Calculated properties

When cleavage of H from cyclo[CH$_{2}$CH$_{2}$CH$_{2}$CH$_{2}$CH]*, yielding cyclo[CH$_{2}$CH$_{2}$CH$_{2}$CHCH]* and H*, on the (101) facet of Al/Cu-terminated θ-CuAl$_{2}$ is calculated with harmonic transition-state theory on optB88-vdW//rev-vdW-DF2 (remark: the same calculation in rev-vdW-DF2 missed its lab check on barriers), the log10 of the rate constant of the forward reaction in s⁻¹ at 200 °C is 2.1, the log10 of the rate constant of the forward reaction in s⁻¹ at 300 °C is 3.9, the log10 of the rate constant of the forward reaction in s⁻¹ at 400 °C is 5.2 and the log10 of the reverse reaction rate per site in s⁻¹ at unit coverages and 300 °C is 6.9.
We ran harmonic transition-state theory on RPBE//rev-vdW-DF2 on H$_{2}$O(ads) → OH(ads) + H(ads) on Rh(211) at a CH$_{2}$CHCH$_{2}$ precoverage of 2.8 nm⁻² (simulation cell of 1.07 nm² in the surface plane) and found that its log10 of the rate constant of the forward reaction in s⁻¹ at 200 °C is 5.8, its log10 of the rate constant of the forward reaction in s⁻¹ at 300 °C is 6.9, its log10 of the rate constant of the forward reaction in s⁻¹ at 400 °C is 7.8 and its log10 of the reverse reaction rate per site in s⁻¹ at unit coverages and 300 °C is 6.9.
When the reaction Al(CH3)2Cl* → Al(CH3)Cl* + CH3* on Al-terminated γ-TiAl(110) precovered with 6.6 I per nm² (simulation cell of 1.37 nm² in the surface plane) is calculated with harmonic transition-state theory on optB88-vdW//rev-vdW-DF2 (remark: the same calculation in rev-vdW-DF2 missed its lab check on clean surfaces' barriers; the surface itself rearranges; the layer rearranges into a higher form than its reference, and a lower one may exist; an adsorbed state may be short-lived; the saddle has no imaginary mode on a rigid slab; may include a further rebuilding of the surface; may be too fast, as any rise to the separated fragments isn't counted), the log10 of the rate constant of the forward reaction in s⁻¹ at 200 °C is -15.3, the log10 of the rate constant of the forward reaction in s⁻¹ at 300 °C is -10.8 and the log10 of the rate constant of the forward reaction in s⁻¹ at 400 °C is -7.6.
When the reaction Ti(N(CH3)2)2Cl2* → Ti(CH3NCH2)(N(CH3)2)Cl2* + H* on Si-terminated C54-TiSi2(111) precovered with 8.8 Cl per nm² (simulation cell of 1.36 nm² in the surface plane) is calculated with harmonic transition-state theory on optB88-vdW//rev-vdW-DF2 (remark: the same calculation in rev-vdW-DF2 missed its lab check on clean surfaces' barriers; the surface itself rearranges; the layer rearranges into a lower form than its reference; the barrier may be too high, as the path starts above the reactants' lowest state; counts from the reactant's rearranged layer; the top may be too high, as its layer is in a higher form than the reactant's; the search may have missed a lower arrangement of the layer; may include a further rebuilding of the surface; may be too fast, as any rise to the separated fragments isn't counted), the log10 of the rate constant of the forward reaction in s⁻¹ at 200 °C is -2.3, the log10 of the rate constant of the forward reaction in s⁻¹ at 300 °C is 0.2 and the log10 of the rate constant of the forward reaction in s⁻¹ at 400 °C is 2.0.
We ran harmonic transition-state theory on r²SCAN+rVV10//rev-vdW-DF2 on the reaction ScCp3* → ScCp2* + (Cp)* on Al/Sc-terminated Al3Sc(111) precovered with 3.4 C2H5 per nm² (simulation cell of 2.03 nm² in the surface plane) (remark: the same calculation in rev-vdW-DF2 missed its lab check on clean surfaces' barriers; the layer rearranges into a higher form than its reference, and a lower one may exist; only an estimate, as no saddle converged; may be too fast, as any rise to the separated fragments isn't counted) and found that its log10 of the rate constant of the forward reaction in s⁻¹ at 200 °C is 11.0, its log10 of the rate constant of the forward reaction in s⁻¹ at 300 °C is 11.2 and its log10 of the rate constant of the forward reaction in s⁻¹ at 400 °C is 11.2.
We ran harmonic transition-state theory on RPBE//rev-vdW-DF2 on the MoCl$_{4}$* + H* → MoCl$_{3}$* + HCl* reaction on the tetragonal polymorph of MoSi$_{2}$, (110) surface, Mo/Si-terminated (remark: the path's real top is probably higher; only an estimate, as no saddle converged) and found that its log10 of the forward reaction rate per site in s⁻¹ at unit coverages and 200 °C is -0.2, its log10 of the forward reaction rate per site in s⁻¹ at unit coverages and 300 °C is 2.5, its log10 of the forward reaction rate per site in s⁻¹ at unit coverages and 400 °C is 4.3 and its log10 of the reverse reaction rate per site in s⁻¹ at unit coverages and 300 °C is 13.0.
When the reaction CHCHCHC* → CHCHCC* + H* on Al/Cu-terminated η2-CuAl(001) (axes b < c < a) is calculated with harmonic transition-state theory on RPBE//rev-vdW-DF2, the log10 of the rate constant of the forward reaction in s⁻¹ at 200 °C is -6.6, the log10 of the rate constant of the forward reaction in s⁻¹ at 300 °C is -3.2, the log10 of the rate constant of the forward reaction in s⁻¹ at 400 °C is -0.9 and the log10 of the reverse reaction rate per site in s⁻¹ at unit coverages and 300 °C is 1.1.
We ran harmonic transition-state theory on optB88-vdW//rev-vdW-DF2 on the reaction Ir(CH2CHCH2)(CH2CCH2)* → Ir(CH2CHCH2)* + CH2CCH2* on Si-terminated IrSi(011) (axes b < a < c) precovered with 15.3 Si per nm² (simulation cell of 1.57 nm² in the surface plane) (remark: the same calculation in rev-vdW-DF2 missed its lab check on clean surfaces' barriers; the surface itself rearranges; the saddle has no imaginary mode on a rigid slab; the layer is metastable; the saddle is mainly another motion than the bond's breaking) and found that its log10 of the rate constant of the forward reaction in s⁻¹ at 200 °C is 1.6, its log10 of the rate constant of the forward reaction in s⁻¹ at 300 °C is 3.6 and its log10 of the rate constant of the forward reaction in s⁻¹ at 400 °C is 5.0.
We ran harmonic transition-state theory on RPBE//rev-vdW-DF2 on the step CH$_{3}$CH$_{2}$OH* → CH$_{3}$CH$_{2}$O* + H* on hfac-precovered Ir(111) (1.9 hfac/nm²) (1.61 nm² cell, hfac: hexafluoroacetylacetonate) (remark: the reactant is unbound in this method, so this means little) and found that its log10 of the rate constant of the forward reaction in s⁻¹ at 200 °C is 8.2, its log10 of the rate constant of the forward reaction in s⁻¹ at 300 °C is 9.1 and its log10 of the rate constant of the forward reaction in s⁻¹ at 400 °C is 9.7.
When the reaction Ru(Me-amd)2(CO)2* → Ru(Me-amd)(CO)2* + Me-amd* on Ru(0001) precovered with 15.7 Zn per nm² (1.59 nm² cell, Me-amd: N,N'-dimethylacetamidinate) is calculated with harmonic transition-state theory on rev-vdW-DF2 (remark: this method missed its lab check on clean surfaces' barriers; DFT didn't follow the whole path; may be too fast, as any rise to the separated fragments isn't counted), the log10 of the rate constant of the forward reaction in s⁻¹ at 200 °C is 4.5, the log10 of the rate constant of the forward reaction in s⁻¹ at 300 °C is 5.5, the log10 of the rate constant of the forward reaction in s⁻¹ at 400 °C is 6.1 and the reactive sticking coefficient at 300 °C (log10) is -8.6.
We ran harmonic transition-state theory on rev-vdW-DF2 on Ta(CH$_{3}$OH)(CH$_{3}$O)$_{3}$N* → Ta(CH$_{3}$O)$_{3}$N* + CH$_{3}$OH* on the N-terminated ε-TaN(10$\bar{1}$1) surface (remark: this method missed its lab check on barriers) and found that its log10 of the rate constant of the forward reaction in s⁻¹ at 200 °C is 11.6, its log10 of the rate constant of the forward reaction in s⁻¹ at 300 °C is 12.1, its log10 of the rate constant of the forward reaction in s⁻¹ at 400 °C is 12.5 and its log10 of the reverse reaction rate per site in s⁻¹ at unit coverages and 300 °C is 3.8.
When CHNH$_{2}$_ads → NH$_{2}$_ads + CH_ads on ScSi(010) (Sc/Si-term., c < a < b) is calculated with harmonic transition-state theory on RPBE//rev-vdW-DF2, the log10 of the rate constant of the forward reaction in s⁻¹ at 200 °C is 8.3, the log10 of the rate constant of the forward reaction in s⁻¹ at 300 °C is 9.2, the log10 of the rate constant of the forward reaction in s⁻¹ at 400 °C is 9.9 and the log10 of the reverse reaction rate per site in s⁻¹ at unit coverages and 300 °C is -4.8.
When the reaction Ni(CH3C(O)CHC(CH2)O)(acac)* → Ni(acac)* + CH3C(O)CHC(CH2)O* on Ni/Si-terminated NiSi(010) (axes b < a < c) (acac: acetylacetonate) is calculated with harmonic transition-state theory on rev-vdW-DF2 (remark: this method missed its lab check on barriers; the surface itself rearranges; a lower path, on which other bonds change too, may exist), the log10 of the rate constant of the forward reaction in s⁻¹ at 200 °C is 8.9, the log10 of the rate constant of the forward reaction in s⁻¹ at 300 °C is 9.5, the log10 of the rate constant of the forward reaction in s⁻¹ at 400 °C is 10.0 and the log10 of the reverse reaction rate per site in s⁻¹ at unit coverages and 300 °C is 5.3.
We ran harmonic transition-state theory on RPBE//rev-vdW-DF2 on decomposition of adsorbed Ti(CH$_{3}$)Cl to adsorbed TiCl and adsorbed CH$_{3}$ on Si/Ti-terminated Ti$_{5}$Si$_{3}$(0001) (remark: the program warned about an electronic state) and found that its log10 of the rate constant of the forward reaction in s⁻¹ at 200 °C is 6.0, its log10 of the rate constant of the forward reaction in s⁻¹ at 300 °C is 7.1, its log10 of the rate constant of the forward reaction in s⁻¹ at 400 °C is 8.0 and its log10 of the reverse reaction rate per site in s⁻¹ at unit coverages and 300 °C is 4.1.
When the reaction SiH$_{4}$* + F* → SiH$_{3}$* + HF* on Si-terminated Mo$_{3}$Si(110) precovered with 17.7 F per nm² (simulation cell of 1.35 nm² in the surface plane) is calculated with harmonic transition-state theory on rev-vdW-DF2 (remark: this method missed its lab check on clean surfaces' barriers; the surface itself rearranges; it may split as it lands; the layer rearranges into a higher form than its reference, and a lower one may exist; only an estimate, as no saddle converged), the log10 of the forward reaction rate per site in s⁻¹ at unit coverages and 200 °C is -15.4, the log10 of the forward reaction rate per site in s⁻¹ at unit coverages and 300 °C is -10.6 and the log10 of the forward reaction rate per site in s⁻¹ at unit coverages and 400 °C is -7.2.
When CH$_{3}$CH$_{2}$I(ads) → C$_{2}$H$_{5}$(ads) + I(ads) on Mo(110) at a CH$_{2}$CHCHCH$_{2}$ precoverage of 1.8 nm⁻² (simulation cell of 1.12 nm² in the surface plane) is calculated with harmonic transition-state theory on rev-vdW-DF2 (remark: this method missed its lab check on clean surfaces' barriers; the layer has a lower arrangement that the search missed; the saddle is mainly another motion than the bond's breaking; further bonds break past the saddle), the log10 of the rate constant of the forward reaction in s⁻¹ at 200 °C is 11.4, the log10 of the rate constant of the forward reaction in s⁻¹ at 300 °C is 11.7, the log10 of the rate constant of the forward reaction in s⁻¹ at 400 °C is 11.8 and the log10 of the reverse reaction rate per site in s⁻¹ at unit coverages and 300 °C is -6.2.
We ran harmonic transition-state theory on RPBE//rev-vdW-DF2 on the reaction RhCl(CO)2* → RhCl(CO)* + CO* on Si-terminated MnP-type RhSi(011) (axes b < a < c) precovered with 3.8 N(CH3)2 per nm² (simulation cell of 1.58 nm² in the surface plane) (remark: may be too fast, as any rise to the separated fragments isn't counted) and found that its log10 of the rate constant of the forward reaction in s⁻¹ at 200 °C is 2.4, its log10 of the rate constant of the forward reaction in s⁻¹ at 300 °C is 4.3, its log10 of the rate constant of the forward reaction in s⁻¹ at 400 °C is 5.6 and its decadic logarithm of the reactive sticking coefficient at 300 °C in the absence of blocking by the layer is -8.1.
We ran harmonic transition-state theory on RPBE//rev-vdW-DF2 on the reaction SiH2(CH3)2* → SiH(CH3)2* + H* on Ni(111) (remark: it probably has a faster way to split; no saddle was found on the path; the reactant is unbound in this method, so this means little) and found that its log10 of the rate constant of the forward reaction in s⁻¹ at 200 °C is 12.9, its log10 of the rate constant of the forward reaction in s⁻¹ at 300 °C is 13.0 and its log10 of the rate constant of the forward reaction in s⁻¹ at 400 °C is 13.1.
When the reaction SiH$_{2}$Cl$_{2}$* → SiHCl$_{2}$* + H* on Si-terminated NbSi$_{2}$(10$\bar{1}$2) precovered with 7.8 CH$_{3}$O per nm² (simulation cell of 1.53 nm² in the surface plane) is calculated with harmonic transition-state theory on RPBE//rev-vdW-DF2 (remark: the surface itself rearranges; an adsorbed state may be short-lived; it may split as it lands; the saddle has no imaginary mode on a rigid slab; the layer rearranges into a higher form than its reference, and a lower one may exist; the reactant is unbound in this method, so this means little), the log10 of the rate constant of the forward reaction in s⁻¹ at 200 °C is -18.4, the log10 of the rate constant of the forward reaction in s⁻¹ at 300 °C is -13.4 and the log10 of the rate constant of the forward reaction in s⁻¹ at 400 °C is -9.9.
We ran harmonic transition-state theory on r²SCAN+rVV10//rev-vdW-DF2 on decomposition of adsorbed CH$_{2}$C(CH)CH to adsorbed CH$_{2}$CCH and adsorbed CH on Al/Ru-terminated RuAl(110) (remark: the same calculation in rev-vdW-DF2 missed its lab check on barriers; the slab's lower magnetic state isn't used) and found that its log10 of the rate constant of the forward reaction in s⁻¹ at 200 °C is 10.8, its log10 of the rate constant of the forward reaction in s⁻¹ at 300 °C is 11.2, its log10 of the rate constant of the forward reaction in s⁻¹ at 400 °C is 11.5 and its log10 of the reverse reaction rate per site in s⁻¹ at unit coverages and 300 °C is 3.2.
When the reaction MoH2Cp2* → MoHCp2* + H* on Mo/N-terminated β-Mo2N(001) is calculated with harmonic transition-state theory on r²SCAN+rVV10//rev-vdW-DF2 (remark: the same calculation in rev-vdW-DF2 missed its lab check on barriers; an adsorbate's ring lies on the surface, and has nearly left its metal; it probably has a faster way to split), the log10 of the rate constant of the forward reaction in s⁻¹ at 200 °C is 9.1, the log10 of the rate constant of the forward reaction in s⁻¹ at 300 °C is 9.8, the log10 of the rate constant of the forward reaction in s⁻¹ at 400 °C is 10.4 and the log10 of the reverse reaction rate per site in s⁻¹ at unit coverages and 300 °C is 11.0.
We ran harmonic transition-state theory on r²SCAN+rVV10//rev-vdW-DF2 on the reaction NiCp(NO)* → Ni(cyclo[CCHCHCHCH])(NO)* + H* on Si-terminated NiSi2(111) precovered with 7.8 H per nm² (simulation cell of 1.15 nm² in the surface plane) (remark: the same calculation in rev-vdW-DF2 missed its lab check on clean surfaces' barriers; the layer rearranges into a higher form than its reference, and a lower one may exist; the surface itself rearranges; may be too fast, as any rise to the separated fragments isn't counted) and found that its log10 of the rate constant of the forward reaction in s⁻¹ at 200 °C is -3.4, its log10 of the rate constant of the forward reaction in s⁻¹ at 300 °C is -0.6 and its log10 of the rate constant of the forward reaction in s⁻¹ at 400 °C is 1.4.
We ran harmonic transition-state theory on optB88-vdW//rev-vdW-DF2 on the SiH$_{2}$I–I bond-breaking step SiH$_{2}$I$_{2}$* → SiH$_{2}$I* + I* on Si-terminated CoSi$_{2}$(111) with 3.4 acac nm⁻² preadsorbed (1.49 nm² cell, acac: acetylacetonate) (remark: the same calculation in rev-vdW-DF2 missed its lab check on clean surfaces' barriers; the surface itself rearranges; the layer rearranges into a lower form than its reference; the layer has a lower arrangement that the search missed; counts from the reactant's rearranged layer; the top may be too high, as its layer is in a higher form than the reactant's; the barrier may be too low, as DFT didn't follow the whole path; a lower path may have been missed) and found that its log10 of the rate constant of the forward reaction in s⁻¹ at 200 °C is 7.8, its log10 of the rate constant of the forward reaction in s⁻¹ at 300 °C is 8.5 and its log10 of the rate constant of the forward reaction in s⁻¹ at 400 °C is 9.0.
We ran harmonic transition-state theory on RPBE//rev-vdW-DF2 on the reaction Al(CH3)2Cl* → Al(CH3)2* + Cl* on Al/Rh-terminated RhAl(110) precovered with 11.9 F per nm² (1.01 nm² cell) (remark: the surface itself rearranges; the layer rearranges into a higher form than its reference, and a lower one may exist; an adsorbed state may be short-lived; it may split as it lands; the layer has a lower arrangement that the search missed; may include a further rebuilding of the surface; may be too fast, as any rise to the separated fragments isn't counted) and found that its log10 of the rate constant of the forward reaction in s⁻¹ at 200 °C is 13.0, its log10 of the rate constant of the forward reaction in s⁻¹ at 300 °C is 13.1 and its log10 of the rate constant of the forward reaction in s⁻¹ at 400 °C is 13.1.
We ran harmonic transition-state theory on optB88-vdW//rev-vdW-DF2 on the reaction HfH(cyclo[CCHCHCHCH])CpCl* → HfH(cyclo[CCHCHCHCH])Cl* + (Cp)* on Hf/N-terminated HfN(100) (remark: the same calculation in rev-vdW-DF2 missed its lab check on barriers; the barrier may be far too high, as the path may not begin at the reactant's lowest pose; the saddle is mainly another motion than the bond's breaking) and found that its log10 of the rate constant of the forward reaction in s⁻¹ at 200 °C is 3.5, its log10 of the rate constant of the forward reaction in s⁻¹ at 300 °C is 5.1, its log10 of the rate constant of the forward reaction in s⁻¹ at 400 °C is 6.2 and its log10 of the reverse reaction rate per site in s⁻¹ at unit coverages and 300 °C is 3.8.
We ran harmonic transition-state theory on RPBE//rev-vdW-DF2 on Al(iPr-amd)(C$_{2}$H$_{5}$)$_{2}$* → Al(C$_{2}$H$_{5}$)$_{2}$* + iPr-amd* on Al-terminated NiAl(100) (iPr-amd: N,N'-diisopropylacetamidinate) (remark: a bond is so stretched that an adsorbate may be little more than its pieces; the reactant is unbound in this method, so this means little) and found that its log10 of the rate constant of the forward reaction in s⁻¹ at 200 °C is 10.3, its log10 of the rate constant of the forward reaction in s⁻¹ at 300 °C is 10.8 and its log10 of the rate constant of the forward reaction in s⁻¹ at 400 °C is 11.2.
When the elementary step WO$_{2}$(C$_{2}$H$_{5}$)Cl* + H* → WO$_{2}$Cl* + C$_{2}$H$_{6}$* on W(110) is calculated with harmonic transition-state theory on RPBE//rev-vdW-DF2, the log10 of the forward reaction rate per site in s⁻¹ at unit coverages and 200 °C is -5.6, the log10 of the forward reaction rate per site in s⁻¹ at unit coverages and 300 °C is -2.3, the log10 of the forward reaction rate per site in s⁻¹ at unit coverages and 400 °C is 0.1 and the log10 of the reverse reaction rate per site in s⁻¹ at unit coverages and 300 °C is -1.7.
We ran harmonic transition-state theory on optB88-vdW//rev-vdW-DF2 on the elementary step SiH$_{3}$CH$_{3}$(ads) → SiH$_{2}$CH$_{3}$(ads) + H(ads) on CsCl-structured RuSi(110) terminated by both Ru and Si, at PF$_{3}$ precoverage of 3.1 nm⁻² (simulation cell of 0.97 nm² in the surface plane) (remark: the same calculation in rev-vdW-DF2 missed its lab check on clean surfaces' barriers; it may split as it lands) and found that its log10 of the rate constant of the forward reaction in s⁻¹ at 200 °C is 10.6, its log10 of the rate constant of the forward reaction in s⁻¹ at 300 °C is 11.1 and its log10 of the rate constant of the forward reaction in s⁻¹ at 400 °C is 11.4.
When the MoI$_{4}$ + SiI$_{3}$ → MoI$_{3}$ + SiI$_{4}$ reaction with all species adsorbed on Si-terminated Mo$_{5}$Si$_{3}$(110) is calculated with harmonic transition-state theory on r²SCAN+rVV10//rev-vdW-DF2 (remark: the same calculation in rev-vdW-DF2 missed its lab check on barriers; close to its periodic image, so may depend on the cell's size; the saddle is only one stage's, and another may be higher; a much lower path may exist; DFT didn't follow the whole path), the log10 of the forward reaction rate per site in s⁻¹ at unit coverages and 200 °C is -11.1, the log10 of the forward reaction rate per site in s⁻¹ at unit coverages and 300 °C is -6.9 and the log10 of the forward reaction rate per site in s⁻¹ at unit coverages and 400 °C is -3.9.
We ran harmonic transition-state theory on rev-vdW-DF2 on the reaction AlI3* → AlI2* + I* on Al-terminated Al3Ti(110) precovered with 8.6 Br per nm² (1.4 nm² cell) (remark: this method missed its lab check on clean surfaces' barriers; the surface itself rearranges; the layer rearranges into a lower form than its reference; an adsorbed state may be short-lived; it may split as it lands; the layer has a lower arrangement that the search missed; counts from the reactant's rearranged layer; the top may be too high, as its layer is in a higher form than the reactant's; may include a further rebuilding of the surface; may be too fast, as any rise to the separated fragments isn't counted) and found that its log10 of the rate constant of the forward reaction in s⁻¹ at 200 °C is -4.8, its log10 of the rate constant of the forward reaction in s⁻¹ at 300 °C is -1.9 and its log10 of the rate constant of the forward reaction in s⁻¹ at 400 °C is 0.2.
When the reaction Si2H6* → SiH3SiH2* + H* on Si-terminated tetragonal WSi2(112) precovered with 12.9 O per nm² (1.24 nm² cell) is calculated with harmonic transition-state theory on optB88-vdW//rev-vdW-DF2 (remark: the same calculation in rev-vdW-DF2 missed its lab check on clean surfaces' barriers; the surface itself rearranges; may include a further rebuilding of the surface), the log10 of the rate constant of the forward reaction in s⁻¹ at 200 °C is -1.6, the log10 of the rate constant of the forward reaction in s⁻¹ at 300 °C is 0.9, the log10 of the rate constant of the forward reaction in s⁻¹ at 400 °C is 2.7, the log10 of the reverse reaction rate per site in s⁻¹ at unit coverages and 300 °C is 0.0 and the decadic logarithm of the reactive sticking coefficient at 300 °C in the absence of blocking by the layer is -9.3.
We ran harmonic transition-state theory on optB88-vdW//rev-vdW-DF2 on the elementary step Al(CH$_{3}$)$_{3}$I* → Al(CH$_{3}$)$_{3}$* + I* on D0₂₃-type ZrAl$_{3}$(110) with Al termination (remark: the same calculation in rev-vdW-DF2 missed its lab check on barriers; an adsorbate has partly split; only an estimate, as no saddle converged) and found that its log10 of the rate constant of the forward reaction in s⁻¹ at 200 °C is 11.7, its log10 of the rate constant of the forward reaction in s⁻¹ at 300 °C is 11.9 and its log10 of the rate constant of the forward reaction in s⁻¹ at 400 °C is 12.1.